Simulation summary

crystal & symmetry & method & conduction-band effective mass [m_0] \\
\hline
BeOsSi & I4mm, tetragonal & DFT-r2SCAN & 0.54 \\